* rhombohedral HfPd3 in #166: DFT (r2SCAN) imaginary part of the interband dielectric function at 0.5 eV 8.7, imaginary part of the interband dielectric function at 0.75 eV 9.6, imaginary part of the interband dielectric function at 1 eV 15, imaginary part of the interband dielectric function at 1.25 eV 18, imaginary part of the interband dielectric function at 1.5 eV 23, imaginary part of the interband dielectric function at 2 eV 26
* tetragonal La2TaPt4Ge3 in #115: DFT (r2SCAN) imaginary part of the interband dielectric function at 0.5 eV 45, imaginary part of the interband dielectric function at 0.75 eV 22, imaginary part of the interband dielectric function at 1 eV 17, imaginary part of the interband dielectric function at 1.25 eV 16, imaginary part of the interband dielectric function at 1.5 eV 18, imaginary part of the interband dielectric function at 2 eV 16
* rhombohedral Cu2Au4ZnIn in #166: DFT (r2SCAN) imaginary part of the interband dielectric function at 3 eV 11, imaginary part of the interband dielectric function at 5 eV 5.3
* Ti4CO5 in C2/m: r2SCAN+U imaginary part of the interband dielectric function at 3 eV 2.0, imaginary part of the interband dielectric function at 5 eV 6.3
* orthorhombic VNi4Ru in #63: DFT (r2SCAN) imaginary part of the interband dielectric function at 3 eV 21, imaginary part of the interband dielectric function at 5 eV 6.6
* cubic NbCo4Ni in #216: DFT (r2SCAN) imaginary part of the interband dielectric function at 3 eV 23, imaginary part of the interband dielectric function at 5 eV 7.3
* tetragonal YPt5Al in #123: DFT (r2SCAN) imaginary part of the interband dielectric function at 3 eV 17, imaginary part of the interband dielectric function at 5 eV 8.7
* LaMg2Sn in P4/mmm: DFT (r2SCAN) imaginary part of the interband dielectric function at 3 eV 10, imaginary part of the interband dielectric function at 5 eV 8.2
* hexagonal Sc4SnSbN2 in #187: DFT (r2SCAN) imaginary part of the interband dielectric function at 3 eV 8.7, imaginary part of the interband dielectric function at 5 eV 7.1
* CuMgSbSe3 in P21/m: DFT (r2SCAN) imaginary part of the interband dielectric function at 3 eV 18, imaginary part of the interband dielectric function at 5 eV 5.9
* rhombohedral Cu2TeSe in #160: DFT (r2SCAN) imaginary part of the interband dielectric function at 0.5 eV 33, imaginary part of the interband dielectric function at 0.75 eV 23, imaginary part of the interband dielectric function at 1 eV 10, imaginary part of the interband dielectric function at 1.25 eV 5.0, imaginary part of the interband dielectric function at 1.5 eV 3.0, imaginary part of the interband dielectric function at 2 eV 1.4
* orthorhombic Rh2Ga in #62: DFT (r2SCAN) imaginary part of the interband dielectric function at 0.5 eV 84, imaginary part of the interband dielectric function at 0.75 eV 66, imaginary part of the interband dielectric function at 1 eV 52, imaginary part of the interband dielectric function at 1.25 eV 44, imaginary part of the interband dielectric function at 1.5 eV 44, imaginary part of the interband dielectric function at 2 eV 32